Simulation summary

(1 1 0) monoclinic Cs2NbBr2I4 surface (C2/m), 20.4 Å thick | GGA-PBEsol | theoretical band gap: 0.00 eV
hexagonal Sc2HfB6 (P6/mmm), neutral point defect C(i), 27-atom host supercell, chemical potentials taken from the elemental phases | PET-MAD-S 1.6 (machine-learned potential) | formation energy: 3.62 eV
RuRhTe4 (P21/c), (010) surface, 12.8 Å film | vdW-DF3-opt1 | density of states within about 0.2 eV of the Fermi level: 0.481 states/eV per atom
tetragonal Pt2CuAl3 (P-4m2), neutral point defect Al(Pt) (next to 6 Al and 2 Cu), 24-atom host supercell, chemical potentials taken from the elemental phases | PET-OMAD-S (machine-learned potential) | formation energy: 2.23 eV
monoclinic ordered GaP0.5Sb0.5 (C2/m) | LDA (remark: doubtful: it includes the strain energy of another functional's geometry) | formation energy: -0.03 eV/atom
monoclinic Na2CN2 (sodium carbodiimide) (C2/m), (1 0 0) facet, 9.5 Å thick | SOGGA (remark: doubtful: it includes the strain energy of another functional's geometry) | surface energy: 0.60 J/m2
TiSe2S (P21/m) | r2SCAN+D3(BJ) | energy of mixing from TiS3 and TiSe3 in the P21/m structure: 7.628 meV/atom
rhombohedral Rb5AgAs2 (R-3m), point defect Sn(As), 1/8 substitution | AM05 | net spin moment of the cell: 1 μB | largest spin moment on one atom: 0.299 μB
Ag7Cu2In3 (Pm) | LDA | density of states within about 0.4 eV of the Fermi level: 0.293 states/eV per atom
Co5Ni4Cu3 (Cm) | r²SCAN | magnetic moment: 1.01 μB/atom
YNi2Zn4 (P42/mnm), (001) surface, 8.0 Å film | r²SCAN | surface energy: 1.49 J/m2
K5RbAu2Br4 (C2) | GGA-PBEsol | formation energy: -1.24 eV/atom
tetragonal lanthanum orthovanadate, point defect Pt(V), 12.5% Pt substitution | GGA-PBEsol | net spin moment of the cell: 1 μB | largest spin moment on one atom: 0.321 μB
tetragonal La3YGa4 (P4/mmm), neutral point defect Va(Y), 32-atom host supercell, chemical potentials taken from the elemental phases | LDA (remark: doubtful: it includes the strain energy of another functional's geometry) | formation energy: 2.89 eV
(1 0 0) tetragonal BeCu2Br4 surface (I-42m), 8.4 Å thick | SCAN+rVV10 | theoretical band gap: 2.63 eV
CaHfV2O8 (I-4m2), neutral V vacancy (site 1 of 2), 36-atom cell | r²SCAN | net spin moment of the cell: 3 μB
(11-20) trigonal TiVMo2N4 surface (P3m1), 7.0 Å thick | HSEsol+SOC | work function: 3.82 eV
L12 Pt3In (Pm-3m), Ag substituting for Pt, 1 in 24 | GGA-PBEsol | substitution energy: 0.35 eV
(0 1 0) orthorhombic NbCoAl surface (Pnma), 5.8 Å thick | HSE | density of states within about 0.2 eV of the Fermi level: 0.436 states/eV per atom
tetragonal PtPd12Bi3 (P4/mmm), neutral point defect Va(Pd) (site 3 of 5), 32-atom supercell | optB88-vdW | density of states within about 0.4 eV of the Fermi level: 0.751 states/eV per atom
tetragonal Ba8Sb5Te (I-4), neutral point defect N(i), 28-atom host supercell, chemical potentials taken from the elemental phases | SevenNet-0 (machine-learned potential) | formation energy: 0.83 eV
orthorhombic Zr5Ge3 (Fmmm), point defect Ga(Ge) (9-fold site), 1/12 substitution | r2SCAN+SOC (remark: doubtful: it includes the strain energy of another functional's geometry) | substitution energy: 0.66 eV
orthorhombic Ti2MoAl3 (Cmmm) | EAM (force field) | shear modulus (Hill average): 19.92 GPa | Young's modulus (Hill average): 54.08 GPa | Poisson's ratio (Hill average): 0.358 | longitudinal speed of sound in a polycrystal: 4.562 km/s | transverse speed of sound in a polycrystal: 2.147 km/s | elastic Debye temperature: 277.3 K
HfAuAg, (110) film, about 8 Å thick, with Hg for the outermost Ag | v2-sregTM | density of states within about 0.2 eV of the Fermi level: 0.658 states/eV per atom